amorphous InGaZnO4 (cooled at 270 K/ps), O atom (bonded to 1 In and 3 Zn at 1.88 to 2.16 Å), defect-free, quenched sample 4 / HSE06 on r2SCAN geometries (remark: such values missed their lab check; a learned potential made the glass) / nuclear quadrupole coupling constant C_Q of ¹⁷O: 2.49 MHz
In₂O₃ (amorphous), O atom (bonded to 4 In; 3.05 Å from the defect) at interstitial H (charge -1; as H on metal; nearest metals In at 1.9 Å, In at 2.0 Å, In at 2.9 Å, In at 3.0 Å and In at 3.2 Å) / LAK on r2SCAN geometries (remark: such values missed their lab check; a learned potential made the glass; usually not the lowest form at this charge) / nuclear quadrupole coupling constant C_Q of ¹⁷O: -3.11 MHz
amorphous In-Ga mixed oxide with a molar In-to-Ga ratio of 3:1, O atom (bonded to 2 In and 1 Ga; 4.00 Å from the defect) at an O vacancy (charge 0; the missing O was bonded to 3 In and 1 Ga; nearest metals Ga at 1.5 Å, In at 1.8 Å, In at 2.4 Å, In at 3.3 Å and Ga at 3.3 Å) / r²SCAN (remark: such values missed their lab check; a learned potential made the glass) / nuclear quadrupole coupling constant C_Q of ¹⁷O: 4.57 MHz / asymmetry parameter η of the electric field gradient tensor: 0.57
amorphous multicomponent oxide with In, Ga and Zn cations in a mole ratio of 4:2:3, O atom (bonded to 1 In and 2 Ga; 3.16 Å from the defect) at an O vacancy holding two H (charge 0; as two H on metals; the missing O was bonded to 2 In and 2 Ga; nearest metals Ga at 1.7 Å, Ga at 2.2 Å, In at 2.4 Å, In at 2.4 Å and Zn at 3.6 Å) / HSE06 on r2SCAN geometries (remark: such values missed their lab check; a learned potential made the glass) / nuclear quadrupole coupling constant C_Q of ¹⁷O: 6.21 MHz
amorphous multicomponent oxide with In, Ga and Zn cations in a mole ratio of 10:1:1, O atom (bonded to 4 In; 3.84 Å from the defect) at interstitial H (charge +1; as a hydroxyl; nearest metals In at 2.6 Å, In at 2.6 Å, Ga at 2.7 Å, In at 3.1 Å and Zn at 3.2 Å) / HSE06 on r2SCAN geometries (remark: such values missed their lab check; a learned potential made the glass) / nuclear quadrupole coupling constant C_Q of ¹⁷O: 1.44 MHz
amorphous multicomponent oxide with In, Ga and Zn cations in a mole ratio of 1:2:1, O atom (bonded to 1 In and 2 Ga; 3.50 Å from the defect) at an O vacancy holding one H (charge +1; as H on metal; the missing O was bonded to 1 In, 2 Ga and 1 Zn; nearest metals Ga at 1.8 Å, Ga at 2.1 Å, In at 2.2 Å, Zn at 2.4 Å and Zn at 3.6 Å) / HSE06 on r2SCAN geometries (remark: such values missed their lab check; a learned potential made the glass) / nuclear quadrupole coupling constant C_Q of ¹⁷O: 6.79 MHz
amorphous In-Ga-Zn oxide (In:Ga:Zn = 1:1:4), O atom (bonded to 2 In and 1 Zn at 1.89 to 2.05 Å), defect-free, quenched sample 1 / r²SCAN (remark: such values missed their lab check; a learned potential made the glass) / nuclear quadrupole coupling constant C_Q of ¹⁷O: 4.79 MHz / asymmetry parameter η of the electric field gradient tensor: 0.50
amorphous In-Ga-Zn oxide (In:Ga:Zn = 3:1:2), O atom (bonded to 3 In and 1 Zn at 2.05 to 2.28 Å), defect-free, quenched sample 6 / r2SCAN with semicore states (remark: such values missed their lab check; a learned potential made the glass) / nuclear quadrupole coupling constant C_Q of ¹⁷O: 2.12 MHz
amorphous multicomponent oxide with In, Ga and Zn cations in a mole ratio of 2:2:1, O atom (bonded to 2 In and 1 Ga; 2.99 Å from the defect) at interstitial H (charge +1; as a hydroxyl; nearest metals Zn at 2.5 Å, Zn at 2.7 Å, Ga at 2.8 Å, In at 2.8 Å and In at 2.9 Å) / r²SCAN (remark: such values missed their lab check; a learned potential made the glass) / nuclear quadrupole coupling constant C_Q of ¹⁷O: 4.55 MHz / asymmetry parameter η of the electric field gradient tensor: 0.65
amorphous In-Ga mixed oxide with a molar In-to-Ga ratio of 1:5, O atom (bonded to 3 Ga; 3.99 Å from the defect) at an O vacancy holding one H (charge +1; as H on metal; the missing O was bonded to 1 In and 2 Ga; nearest metals Ga at 1.8 Å, In at 2.2 Å, Ga at 2.3 Å, Ga at 3.4 Å and Ga at 3.7 Å) / LAK on r2SCAN geometries (remark: such values missed their lab check; a learned potential made the glass) / nuclear quadrupole coupling constant C_Q of ¹⁷O: 5.24 MHz
amorphous In-Ga-Zn oxide (In:Ga:Zn = 2:1:1), O atom (bonded to 1 In, 1 Ga and 1 Zn at 1.86 to 2.29 Å), defect-free, quenched sample 7 / r²SCAN (remark: such values missed their lab check; a learned potential made the glass) / nuclear quadrupole coupling constant C_Q of ¹⁷O: 4.87 MHz / asymmetry parameter η of the electric field gradient tensor: 0.54